Calculated properties

## AlBN2 (R3m), (11-20)-oriented surface, 14.2 Å film
DFT (PBEsol) results
remark: doubtful: the cells may differ in a second way, such as a distortion that only some of them made, so their differences needn't come from the stated change
surface formation energy: 0.88 J m⁻²

## RuCo3Ni2 intermetallic (P3m1), (11-20)-oriented surface, 6.3 Å film
PET-OMat-S (machine-learned potential) results
surface formation energy: 2.47 J m⁻²

## LiSn2As2 (lithium tin arsenide) (R-3m), (11-20)-oriented surface, 4.0 Å film
r2SCAN meta-GGA results
remark: doubtful: it includes the strain energy of another functional's geometry
surface formation energy: 0.61 J m⁻²

## In3PAsSb (P3m1), (11-20)-oriented surface, 8.7 Å film
DFT (PBEsol) results
surface formation energy: 0.47 J m⁻²

## CsKF2 (cesium potassium fluoride) (P4/mmm), (110)-oriented surface, 11.7 Å film
PBE+D3 results
surface formation energy: 0.24 J m⁻²

## 2H-InAs, (10-10)-oriented surface, 18.7 Å film
r2SCAN+SOC results
remark: doubtful: it includes the strain energy of another functional's geometry
surface formation energy: 0.50 J m⁻²
experiment: InAs (F-43m): surface energy = 0.43 J/m² (single crystal, (110) face, indentation)

## rhombohedral Sb (R-3m), (0001) surface, 18.4 Å film
r2SCAN+D3(BJ) results
surface formation energy: 0.32 J m⁻²

## 4H-Ag (P63/mmc), (0001) surface, 16.5 Å film
SCC-DFTB (tight binding) results
surface formation energy: 1.06 J m⁻²
experiment: Ag (Fm-3m): mean surface energy = 1.14 J/m²

## TiNbO4 (titanium niobium oxide) (I-4m2), (100)-oriented surface, 7.9 Å film
DFT (PBE) results
surface formation energy: 0.56 J m⁻²

## Cu, (111)-oriented surface, 6.3 Å film
PBEsol+D3 results
remark: doubtful: it includes the strain energy of another functional's geometry
surface formation energy: 2.57 J m⁻²
experiment: Cu (fcc, Fm-3m): mean surface energy = 1.7 J/m²

## WMo intermetallic (Cmmm), (010)-oriented surface, 9.0 Å film
optB88-vdW results
remark: doubtful: it includes the strain energy of another functional's geometry
surface formation energy: 3.24 J m⁻²

## Li3Ga2 intermetallic (R-3m), (0001)-oriented surface, 13.8 Å film
PET-OMat-S (machine-learned potential) results
surface formation energy: 1.65 J m⁻²

## chalcopyrite ZnGeP2 (I-42d), (110) surface, 7.8 Å film
SevenNet-0 (machine-learned potential) results
surface formation energy: 0.61 J m⁻²

## CuSe2 (copper selenide) (Pnnm), (010)-oriented surface, 18.7 Å film
r2SCAN+rVV10 results
remark: doubtful: it includes the strain energy of another functional's geometry
surface formation energy: 0.44 J m⁻²

## PdNiSi2 (palladium nickel silicide) (P21/m), (001)-oriented surface, 17.5 Å film
r2SCAN meta-GGA results
remark: doubtful: it includes the strain energy of another functional's geometry
surface formation energy: 1.79 J m⁻²

## Zn3S2Se (Cc), (010)-oriented surface, 5.7 Å film
DFT-LDA results
surface formation energy: 0.63 J m⁻²

## cassiterite (SnO2), (001)-oriented surface, 6.4 Å film
revPBE+D3(BJ) results
surface formation energy: 1.98 J m⁻²

## wurtzite GaAs, (10-10)-oriented surface, 10.3 Å film
PET-OMAD-S+D3(BJ) (machine-learned potential) results
surface formation energy: 0.85 J m⁻²
experiment: GaAs (zinc-blende, F-43m): surface energy = 0.86 J/m² ((110) face)

## C14 TaCo2, (10-10)-oriented surface, 12.4 Å film
EAM (force field) results
surface formation energy: 2.35 J m⁻²

## Cs2SnI6 double perovskite, (111)-oriented surface, 6.7 Å film
MACE-MPA-0 (machine-learned potential) results
surface formation energy: 0.04 J m⁻²

## Au5CuSn6 (P-3m1), (10-10) surface, 7.5 Å film
r2SCAN meta-GGA results
remark: doubtful: it includes the strain energy of another functional's geometry
surface formation energy: 0.71 J m⁻²

## Pb2SeS (P4/mmm), (110)-oriented surface, 6.1 Å film
DFT (PBE) results
surface formation energy: 0.11 J m⁻²

## Au (Fm-3m), (111) surface, 9.5 Å film
EAM (force field) results
surface formation energy: 1.20 J m⁻²
experiment: Au (Fm-3m): mean surface energy = 1.37 J/m² (measurement temperature uncertain)

## Pb3Sn intermetallic (P63/mmc), (0001)-oriented surface, 5.6 Å film
r2SCAN meta-GGA results
remark: doubtful: it includes the strain energy of another functional's geometry
surface formation energy: 0.20 J m⁻²